Calculated properties

Task: estimate the r²SCAN result for Tm$_8$Rh$_3$Ir$_5$ (Pm-3m, cubic).
Answer: density 14.43 g/cm³, E$_{compound}$ − E$_{competing}$ phases 3 meV per atom and electronic density of states at the Fermi level N(E$_F$) 0.33 per eV per atom

Task: estimate the r²SCAN result for Zr$_3$Zn (Pm-3m, cubic).
Answer: calculated electronic band gap 0.00 eV